First-principles data

Within r2SCAN+rVV10, the (31-2) surface of Sn4Se3S2 [C2/m] (ending in S over Sn4Se3) is found to have a mean of the two principal surface stresses (tension positive) of -0.5 N/m.

Within r²SCAN, the (100) surface of Sr2WO5 [C2/c] (ending in Sr over 2 O) is found to have an outward displacement of the outermost Sr atoms relative to the slab centre of -0.21 Å.

The point defect Se_Cl in orthorhombic ScOCl [Pmmn, no. 59] was studied in HSE06 (remark: further charges may be stable), where its (3+/1+) charge transition level above the VBM equals 1.19 eV, its (3+/1+) charge transition level below the CBM equals 4.81 eV, its (1+/0) charge transition level above the VBM equals 2.08 eV, its (1+/0) charge transition level below the CBM equals 3.91 eV, its (0/1−) charge transition level above the VBM equals 3.15 eV and its (0/1−) charge transition level below the CBM equals 2.85 eV.

Within r²SCAN, a random mixed crystal of NiPt0.75Fe0.25 [P4/mmm, no. 123] is found to have an enthalpy of formation of -0.15 eV per atom.

Within r2SCAN+rVV10, monoclinic Bi(TeO3)I [P21/c, no. 14] is found to have an exfoliation energy per unit area of 20.0 meV Å⁻², an exfoliation energy of 47 meV atom⁻¹ and a depth of the monolayer valence band maximum below the vacuum level of 6.54 eV.

The Mn_Ga–In_Ga pair in alpha-GaN was studied in HSE06, where its (2+/1+) charge transition level above the VBM equals 0.42 eV, its (2+/1+) charge transition level below the CBM equals 2.77 eV, its (1+/0) charge transition level above the VBM equals 0.86 eV, its (1+/0) charge transition level below the CBM equals 2.34 eV, its (0/1−) charge transition level above the VBM equals 1.75 eV and its (0/1−) charge transition level below the CBM equals 1.45 eV.

The point defect Va_O in monoclinic Ge(SeO3)2 [P21/c, no. 14] (crystallographic site 4e, x/a = 0.28, y/b = 0.16, z/c = 0.98) was studied in r2SCAN with HSE06 band edges, where its (2+/1+) charge transition level above the VBM equals 1.73 eV, its (2+/1+) charge transition level below the CBM equals 4.09 eV, its (1+/0) charge transition level above the VBM equals 2.51 eV, its (1+/0) charge transition level below the CBM equals 3.31 eV, its (0/1−) charge transition level above the VBM equals 4.61 eV and its (0/1−) charge transition level below the CBM equals 1.22 eV.

The point defect Va_Sc in hexagonal delafossite CuScO2 was studied in r2SCAN with HSE06 band edges (remark: further charges may be stable), where its spectral width of the emission at T = 300 K (e⁻ capture, initial q = -2) equals 0.48 eV.

The H_i–N_O pair in wurtzite ZnO was studied in PBE0 (remark: N_O–H_i(+4) may not be converged), where its (4+/1+) charge transition level above the VBM equals 0.39 eV.

Within r²SCAN, tetragonal ErMn4Al8 (101) [I4/mmm, no. 139] (terminated by a half-occupied layer of Al over Al and Mn2Al2) is found to have an E_vac − EF of 4.30 eV.

Within HSE06, CuAu-ordered Ga2AsP (100) (terminated by GaP over GaAs, from the bulk band edges) is found to have an E_vac − E_CBM of 3.59 eV.

Within HSE06, rhombohedral Sr4PdO6 (10-11) [R-3c, no. 167] (terminated by Sr over O, from the bulk band edges) is found to have an E_vac − E_CBM of 1.78 eV.

Within r²SCAN, the (001) surface of Rh2O3 [Pbcn] (ending in half a plane of O over O and Rh) is found to have a γ_surf of 1.90 J/m².

Within r²SCAN, the (100) surface of Ba2EuReO6 [Fm-3m] (ending in EuReO4 over O) is found to have an E_vac − EF of 2.60 eV.

The O_i–Ge_La pair in hexagonal La2O3 was studied in HSE06, where its metastable (1+/0) charge transition level above the VBM equals 2.15 eV, its metastable (1+/0) charge transition level below the CBM equals 3.16 eV, its metastable (0/1−) charge transition level above the VBM equals 1.21 eV, its metastable (0/1−) charge transition level below the CBM equals 4.09 eV, its metastable (1−/2−) charge transition level above the VBM equals 4.62 eV and its metastable (1−/2−) charge transition level below the CBM equals 0.69 eV.

The point defect Va_Zn[0] in tetragonal Sr2CaZn [P4/mmm, no. 123] (in the zinc-rich limit) was studied in r²SCAN, where its formation energy without structural relaxation equals 0.74 eV.

Within r2SCAN with HSE06 band edges, the point defect O_i in orthorhombic CaSe2O5 [Pbca, no. 61] (defect formation energy minimized over growth conditions) is found to have an E_form (EF at midgap) of 1.49 eV.

The point defect Va_Mg in tetragonal MgCdTe2 [P-4m2, no. 115] was studied in r2SCAN+rVV10 with HSE06 band edges (remark: further charges may be stable), where its spectral width of the emission at T = 300 K (e⁻ capture, initial q = -1) equals 0.34 eV.

Within HSE06, C on N's site in MgHfN2 [I41/amd] is found to have a (3+/1+) charge transition level above the VBM of 0.23 eV, a (3+/1+) charge transition level below the CBM of 1.55 eV, a (1+/0) charge transition level above the VBM of 0.27 eV, a (1+/0) charge transition level below the CBM of 1.51 eV, a (0/1−) charge transition level above the VBM of 0.54 eV and a (0/1−) charge transition level below the CBM of 1.24 eV.

Within r²SCAN, a random mixed crystal of Pb0.5Ti0.5O2 [P42/mnm, no. 136] is found to have an enthalpy of formation of -2.09 eV per atom.

Within HSE06, the C_O–Al_Zr pair in monoclinic ZrO2 is found to have a binding energy (energy released on pairing) for Al_Zr[1−] + C_O[3+] ⇌ (Al_Zr–C_O)[2+] of 2.67 eV, a binding energy (energy released on pairing) for Al_Zr[1−] + C_O[2+] ⇌ (Al_Zr–C_O)[1+] of 2.41 eV and a binding energy (energy released on pairing) for Al_Zr[1−] + C_O[2−] ⇌ (Al_Zr–C_O)[3−] of -0.33 eV.

Within r²SCAN, rhombohedral Sr3MgIrO6 (11-20) [R-3c, no. 167] (terminated by 2 Sr over 2 O) is found to have a γ_surf of 1.05 J/m².

A random mixed crystal of HgTe0.257S0.743 [F-43m, no. 216] was studied in r2SCAN+rVV10, where its mean nearest-neighbor Hg–Te bond distance equals 2.79 Å and its mean nearest-neighbor Hg–S bond distance equals 2.57 Å.

Within r2SCAN with HSE06 band edges, the point defect Co_Ta in cubic Sr2CoTaO6 [Fm-3m, no. 225] (defect formation energy minimized over growth conditions) (remark: further charges may be stable) is found to have an E_form (EF at midgap) of 1.04 eV.